Computed values

Calculations on Bi_Te in 1T-silicon ditelluride (1 in 36) with r2SCAN+D3(BJ) yield a substitution energy of 0.73 eV.